Simulation summary

r2SCAN+SOC gives TiMnFeSn (F-43m) a spin magnetisation of 0.91 T.
r2SCAN+SOC gives B2 Cr2 Fe5 Si1 (P4/mbm) a spin magnetisation of 0.23 T.
r2SCAN+SOC predicts that Cr1 Ga1 Mn1 W1 (F-43m) has a spin magnetisation of 0.45 T.
r2SCAN+SOC gives Co1 Ir1 Sc1 Ti1 (F-43m) a spin magnetisation of 0.19 T.
r2SCAN+SOC predicts that Rb2VO(P2O7) (P212121) has a spin magnetisation of 0.06 T.
r2SCAN+SOC gives Eu1 H8 Mg2 Os1 (P-3m1) a spin magnetisation of 0.67 T.
r2SCAN+SOC predicts that Fe4 Mo1 Pt1 (F-43m) has a spin magnetisation of 1.28 T.
r2SCAN+SOC gives Fe2 Ga1 Ru1 (F-43m) a spin magnetisation of 1.37 T.
r2SCAN+SOC gives Cr1 Fe1 Ge1 Mn1 (F-43m) a spin magnetisation of 0.24 T.
r2SCAN+SOC predicts that Ag1 Cr2 Te4 (Fd-3m) has a spin magnetisation of 0.34 T.
r2SCAN+SOC predicts that As2 Mn1 Ni7 Sb2 (I4/mmm) has a spin magnetisation of 0.27 T.
r2SCAN+SOC gives Al1 Ru1 Ti1 V1 (F-43m) a spin magnetisation of 0.51 T.